Within r²SCAN, Sr2Sc2O5 (C2/m) is found to have a highest mode slope of 4.4 cm-1/GPa, a highest mode Gruneisen parameter of 0.48, a least Gruneisen parameter of modes from 50 cm-1 of -1.1 and a bulk modulus of 67 GPa.